Simulation summary

crystal  symmetry  case  functional  V/N [Å³/atom]
Hf3Zr3Al6C10  P3m1, No. 156  biaxial ε∥ = +3%, (11-20) plane  PET-OMAD-S (machine-learned potential)  12